{"compound": "PdTe2", "space_group": "P-3m1", "system": "Al_{Pd} defect, 1 in 9", "method": "MS-PBEl", "near-Fermi-level density of states (DOS, window half-width ≈ 0.4 eV) [states/eV per atom]": 0.449}
{"compound": "(10-10) Ta2NiAl3 surface", "space_group": "P63/mmc", "system": "8.8 Å film", "method": "DFT (r2SCAN)", "E_surf [J/m2]": 2.37}
{"compound": "Sc3O", "space_group": "P6322", "system": "neutral N interstitial, 24-atom cell, O-rich", "method": "DFT-PBEsol", "defect formation enthalpy ΔHf [eV]": -3.69}
{"compound": "Hf2IrPd", "space_group": "Cmcm", "method": "DFT (LDA)", "near-Fermi-level density of states (DOS, window half-width ≈ 0.2 eV) [states/eV per atom]": 0.707}